DFT (r2SCAN) run on Rh2 Sn1 Y1 [P63/mmc, no. 194], point defect In_Sn, 1 of 8 replaced finished: DOS within ~0.4 eV of E_F = 0.703 states/eV per atom
vdW-DF2 run on Mo13 Nb3 [Pm-3m, no. 221] finished: DOS within ~0.4 eV of E_F = 0.545 states/eV per atom
r2SCAN+rVV10 run on Mo1 Re1 S8 Sn2 [P1, no. 1], point defect Sb_Sn (site 1 of 2), 1 of 6 replaced finished: DOS within ~0.4 eV of E_F = 0.285 states/eV per atom
DFT (PBEsol) run on As2 Cu1 Lu1 [P4/nmm, no. 129], point defect Co_Cu, 1 of 8 replaced finished: DOS within ~0.4 eV of E_F = 0.368 states/eV per atom, spin polarisation in the vicinity of the Fermi level = -21.36 %, total spin moment m_s of the cell = 1.84 μ_B, maximum local spin moment = 1.188 μ_B